r2SCAN with spin–orbit coupling run on Pb2Sb2O7 (Ima2), electrons finished: 900 K Seebeck coefficient when doped to 1e+18 carriers per cubic centimeter = -666 μV K⁻¹, 900 K Seebeck coefficient when doped to 1e+19 carriers per cubic centimeter = -468 μV K⁻¹, 900 K Seebeck coefficient when doped to 1e+20 carriers per cubic centimeter = -274 μV K⁻¹, 900 K Seebeck coefficient when doped to 1e+21 carriers per cubic centimeter = -102 μV K⁻¹
HSE06 with spin–orbit coupling run on RbSb2Se4 (P-1), holes finished: 900 K Seebeck coefficient when doped to 1e+18 carriers per cubic centimeter = 662 μV K⁻¹, 900 K Seebeck coefficient when doped to 1e+19 carriers per cubic centimeter = 464 μV K⁻¹, 900 K Seebeck coefficient when doped to 1e+20 carriers per cubic centimeter = 269 μV K⁻¹, 900 K Seebeck coefficient when doped to 1e+21 carriers per cubic centimeter = 95 μV K⁻¹
HSE06 with spin–orbit coupling run on KMgAsO4·6H2O (Pmn21), holes (remark: The holes are so heavy that they may hop rather than move in bands, which the calculation assumes) finished: 900 K Seebeck coefficient when doped to 1e+18 carriers per cubic centimeter = 888 μV K⁻¹, 900 K Seebeck coefficient when doped to 1e+19 carriers per cubic centimeter = 689 μV K⁻¹, 900 K Seebeck coefficient when doped to 1e+20 carriers per cubic centimeter = 491 μV K⁻¹, 900 K Seebeck coefficient when doped to 1e+21 carriers per cubic centimeter = 291 μV K⁻¹
r2SCAN with spin–orbit coupling run on Sc3AsTe3 (P21/m), electrons (remark: The undoped crystal's own electrons and holes change the coefficient by 10 μV/K or more up to 10²⁰ per cm³ at 300 K, up to 10²¹ at 600 K and up to 10²¹ at 900 K, and the second set's often at heavier doping and lower temperature too. Those values hang on the overlap, and on giving electrons and holes the same relaxation time. r2SCAN can close a real gap) finished: 900 K Seebeck coefficient when doped to 1e+18 carriers per cubic centimeter = -22 μV K⁻¹, 900 K Seebeck coefficient when doped to 1e+19 carriers per cubic centimeter = -23 μV K⁻¹, 900 K Seebeck coefficient when doped to 1e+20 carriers per cubic centimeter = -27 μV K⁻¹, 900 K Seebeck coefficient when doped to 1e+21 carriers per cubic centimeter = -46 μV K⁻¹
r2SCAN with spin–orbit coupling run on Zn₂CdMgSe₄ (I4̄2m), holes finished: 900 K Seebeck coefficient when doped to 1e+18 carriers per cubic centimeter = 703 μV K⁻¹, 900 K Seebeck coefficient when doped to 1e+19 carriers per cubic centimeter = 505 μV K⁻¹, 900 K Seebeck coefficient when doped to 1e+20 carriers per cubic centimeter = 311 μV K⁻¹, 900 K Seebeck coefficient when doped to 1e+21 carriers per cubic centimeter = 146 μV K⁻¹
HSE06 with spin–orbit coupling run on TlIO₄ (I4₁/a), conduction electrons finished: 900 K Seebeck coefficient when doped to 1e+18 carriers per cubic centimeter = -711 μV K⁻¹, 900 K Seebeck coefficient when doped to 1e+19 carriers per cubic centimeter = -513 μV K⁻¹, 900 K Seebeck coefficient when doped to 1e+20 carriers per cubic centimeter = -316 μV K⁻¹, 900 K Seebeck coefficient when doped to 1e+21 carriers per cubic centimeter = -131 μV K⁻¹
r2SCAN with spin–orbit coupling run on VCu₃Te₃Se (R3m), holes (remark: The undoped crystal's own electrons and holes change the coefficient by 10 μV/K or more up to 10¹⁸ per cm³ at 600 K and up to 10¹⁹ at 900 K, and the second set's often at heavier doping and lower temperature too. Those values hang on the gap, and on giving electrons and holes the same relaxation time. r2SCAN usually makes a gap too narrow. HSE06 gives these bands a gap of 1.03 eV) finished: 900 K Seebeck coefficient when doped to 1e+18 carriers per cubic centimeter = 282 μV K⁻¹, 900 K Seebeck coefficient when doped to 1e+19 carriers per cubic centimeter = 330 μV K⁻¹, 900 K Seebeck coefficient when doped to 1e+20 carriers per cubic centimeter = 234 μV K⁻¹, 900 K Seebeck coefficient when doped to 1e+21 carriers per cubic centimeter = 114 μV K⁻¹
HSE06 run on Ba2PrSbO6 (R-3), holes finished: 900 K Seebeck coefficient when doped to 1e+18 carriers per cubic centimeter = 880 μV K⁻¹, 900 K Seebeck coefficient when doped to 1e+19 carriers per cubic centimeter = 682 μV K⁻¹, 900 K Seebeck coefficient when doped to 1e+20 carriers per cubic centimeter = 483 μV K⁻¹, 900 K Seebeck coefficient when doped to 1e+21 carriers per cubic centimeter = 286 μV K⁻¹
HSE06 with spin–orbit coupling run on Sn₃Ba₄O₁₀ (I4/mmm), conduction electrons finished: 900 K Seebeck coefficient when doped to 1e+18 carriers per cubic centimeter = -506 μV K⁻¹, 900 K Seebeck coefficient when doped to 1e+19 carriers per cubic centimeter = -309 μV K⁻¹, 900 K Seebeck coefficient when doped to 1e+20 carriers per cubic centimeter = -126 μV K⁻¹
HSE06 with spin–orbit coupling run on Sr₂BN₂Cl (Pnma), conduction electrons finished: 900 K Seebeck coefficient when doped to 1e+18 carriers per cubic centimeter = -526 μV K⁻¹, 900 K Seebeck coefficient when doped to 1e+19 carriers per cubic centimeter = -330 μV K⁻¹, 900 K Seebeck coefficient when doped to 1e+20 carriers per cubic centimeter = -150 μV K⁻¹
HSE06 with spin–orbit coupling run on AlAgP₂Se₆ (C2), holes finished: 900 K Seebeck coefficient when doped to 1e+18 carriers per cubic centimeter = 698 μV K⁻¹, 900 K Seebeck coefficient when doped to 1e+19 carriers per cubic centimeter = 500 μV K⁻¹, 900 K Seebeck coefficient when doped to 1e+20 carriers per cubic centimeter = 310 μV K⁻¹, 900 K Seebeck coefficient when doped to 1e+21 carriers per cubic centimeter = 149 μV K⁻¹
HSE06 with spin–orbit coupling run on half-Heusler CuMgSb (F4̄3m), conduction electrons finished: 900 K Seebeck coefficient when doped to 1e+18 carriers per cubic centimeter = -1 μV K⁻¹, 900 K Seebeck coefficient when doped to 1e+19 carriers per cubic centimeter = -2 μV K⁻¹, 900 K Seebeck coefficient when doped to 1e+20 carriers per cubic centimeter = -5 μV K⁻¹, 900 K Seebeck coefficient when doped to 1e+21 carriers per cubic centimeter = -30 μV K⁻¹
HSE06 with spin–orbit coupling run on K2SnCl6 (P21/c), electrons finished: 900 K Seebeck coefficient when doped to 1e+18 carriers per cubic centimeter = -584 μV K⁻¹, 900 K Seebeck coefficient when doped to 1e+19 carriers per cubic centimeter = -387 μV K⁻¹, 900 K Seebeck coefficient when doped to 1e+20 carriers per cubic centimeter = -199 μV K⁻¹, 900 K Seebeck coefficient when doped to 1e+21 carriers per cubic centimeter = -52 μV K⁻¹
HSE06 with spin–orbit coupling run on AlInTeO₆ (P3̄1c), conduction electrons finished: 900 K Seebeck coefficient when doped to 1e+18 carriers per cubic centimeter = -486 μV K⁻¹, 900 K Seebeck coefficient when doped to 1e+19 carriers per cubic centimeter = -290 μV K⁻¹, 900 K Seebeck coefficient when doped to 1e+20 carriers per cubic centimeter = -120 μV K⁻¹
r2SCAN with spin–orbit coupling run on ZnYAsO (P4/nmm), holes finished: 900 K Seebeck coefficient when doped to 1e+18 carriers per cubic centimeter = 716 μV K⁻¹, 900 K Seebeck coefficient when doped to 1e+19 carriers per cubic centimeter = 518 μV K⁻¹, 900 K Seebeck coefficient when doped to 1e+20 carriers per cubic centimeter = 321 μV K⁻¹, 900 K Seebeck coefficient when doped to 1e+21 carriers per cubic centimeter = 134 μV K⁻¹
HSE06 with spin–orbit coupling run on Ca₂BaP₂ (P3̄m1), holes finished: 900 K Seebeck coefficient when doped to 1e+18 carriers per cubic centimeter = 854 μV K⁻¹, 900 K Seebeck coefficient when doped to 1e+19 carriers per cubic centimeter = 655 μV K⁻¹, 900 K Seebeck coefficient when doped to 1e+20 carriers per cubic centimeter = 457 μV K⁻¹, 900 K Seebeck coefficient when doped to 1e+21 carriers per cubic centimeter = 262 μV K⁻¹